First-principles data

Nb4YbSr2O8Te (P21/m), temperature: 300 | Boltzmann equation in r2SCAN | mean lattice thermal conductivity at 300 K by the Boltzmann equation in r2SCAN: 8.32 W/(m K) | lattice thermal conductivity in its worst direction at 300 K by the Boltzmann equation in r2SCAN: 1.91 W/(m K) | ratio of the best direction's lattice thermal conductivity to the worst's at 300 K by the Boltzmann equation in r2SCAN: 6.13 | mean width of the phonons, as a share of their frequency, at 300 K by the Boltzmann equation in r2SCAN: 0.88 % | share of the lattice thermal conductivity that is tunnelling between modes at 300 K by the Boltzmann equation in r2SCAN: 3.50 %
V2MnOs (Fm-3m) | r2SCAN meta-GGA | largest atomic moment: 3.03 μB | magnetisation: 0.12 T | size of the spin polarisation at Fermi level: 41 %